Relaxed structures from a DFT study of the reaction CH3OH* → CH2OH* + H* on Ir(111) precovered with 7.8 CO per nm²

They can include metastable forms and reference structures, such as a clean host or a free molecule. Learned potentials proposed many of the starting structures, and made any amorphous part.

A slab (C8Ir96O8), relaxed in rev-vdW-DF2 with the first 64 atoms held:
112
Lattice="10.9144 0 0 -5.4572 9.4522 0 0 0 27.5" pbc="T T F"
Ir 1.364 0.788 6
Ir 4.093 0.788 6
Ir 6.822 0.788 6
Ir 9.55 0.788 6
Ir 0 3.151 6
Ir 2.729 3.151 6
Ir 5.457 3.151 6
Ir 8.186 3.151 6
Ir -1.364 5.514 6
Ir 1.364 5.514 6
Ir 4.093 5.514 6
Ir 6.822 5.514 6
Ir -2.729 7.877 6
Ir 0 7.877 6
Ir 2.729 7.877 6
Ir 5.457 7.877 6
Ir 0 0 8.228
Ir 2.729 0 8.228
Ir 5.457 0 8.228
Ir 8.186 0 8.228
Ir -1.364 2.363 8.228
Ir 1.364 2.363 8.228
Ir 4.093 2.363 8.228
Ir 6.822 2.363 8.228
Ir -2.729 4.726 8.228
Ir 0 4.726 8.228
Ir 2.729 4.726 8.228
Ir 5.457 4.726 8.228
Ir -4.093 7.089 8.228
Ir -1.364 7.089 8.228
Ir 1.364 7.089 8.228
Ir 4.093 7.089 8.228
Ir 0 1.575 10.456
Ir 2.729 1.575 10.456
Ir 5.457 1.575 10.456
Ir 8.186 1.575 10.456
Ir -1.364 3.938 10.456
Ir 1.364 3.938 10.456
Ir 4.093 3.938 10.456
Ir 6.822 3.938 10.456
Ir -2.729 6.301 10.456
Ir 0 6.301 10.456
Ir 2.729 6.301 10.456
Ir 5.457 6.301 10.456
Ir -4.093 8.665 10.456
Ir -1.364 8.665 10.456
Ir 1.364 8.665 10.456
Ir 4.093 8.665 10.456
Ir 1.364 0.788 12.684
Ir 4.093 0.788 12.684
Ir 6.822 0.788 12.684
Ir 9.55 0.788 12.684
Ir 0 3.151 12.684
Ir 2.729 3.151 12.684
Ir 5.457 3.151 12.684
Ir 8.186 3.151 12.684
Ir -1.364 5.514 12.684
Ir 1.364 5.514 12.684
Ir 4.093 5.514 12.684
Ir 6.822 5.514 12.684
Ir -2.729 7.877 12.684
Ir 0 7.877 12.684
Ir 2.729 7.877 12.684
Ir 5.457 7.877 12.684
Ir 8.205 0 14.882
Ir 1.366 2.334 14.905
Ir -1.354 2.355 14.883
Ir 4.088 2.352 14.885
Ir 6.825 2.366 14.889
Ir -0.013 4.722 14.874
Ir 2.746 4.721 14.875
Ir 5.483 4.735 14.914
Ir 8.167 4.734 14.915
Ir -1.385 7.101 14.909
Ir 1.366 7.092 14.87
Ir 4.12 7.104 14.907
Ir -0.017 9.448 14.884
Ir -4.09 7.087 14.961
Ir -5.446 9.447 14.961
Ir -2.733 9.448 14.957
Ir 5.484 1.565 17.028
Ir 8.176 1.563 17.028
Ir -1.331 3.943 17.037
Ir 4.076 3.945 17.031
Ir 1.375 3.975 17.039
Ir 0.051 6.278 17.04
Ir 2.703 6.282 17.042
Ir 1.375 8.651 17.028
Ir -4.083 8.668 17.241
Ir -0.023 1.629 17.292
Ir 2.771 1.63 17.294
Ir 6.832 3.869 17.287
Ir -2.675 6.265 17.27
Ir 5.425 6.265 17.284
Ir -1.282 8.663 17.296
Ir 4.036 8.669 17.289
C -0.19 1.933 19.109
C 2.942 1.937 19.11
C 6.84 3.477 19.097
C -2.464 6.078 19.098
C 5.222 6.074 19.111
C -4.08 8.698 19.092
C -0.927 8.705 19.11
C 3.68 8.7 19.105
O -0.302 2.128 20.243
O 3.06 2.138 20.243
O 6.845 3.205 20.22
O -2.331 5.952 20.24
O -4.081 8.721 20.248
O -0.692 8.744 20.241
O 3.446 8.73 20.237
O 5.094 5.941 20.253
